Calculated properties

lithium-doped tetragonal HfO2 (space group P42/nmc) with Li on 6.25% of its cation sites and compensating vacancies on 4.69% of its O sites, fully relaxed Hf30Li2O61 supercell, one special quasi-random structure
functional: r²SCAN+rVV10
remark: the tetragonal cell is distorted, and is tetragonal only on average
mean Born effective charge of Li: 1.14 e
mean Born effective charge of Hf: 5.16 e
mean Born effective charge of O: -2.58 e